DFT results

crystal	space group	theory	calculated band gap [eV]
K4Ag2SbBi	Amm2	DD-r2SCANH	1.90